## Cs2Cd2SnTe4(010) surface (C2/m), d_slab = 9.3 Å
HSE results
surface energy per unit area: 0.2 J m⁻²

## gallium tantalate(010) surface (Pnc2), d_slab = 11.6 Å
r²SCAN results
E_vac − E_VBM: 8.2 eV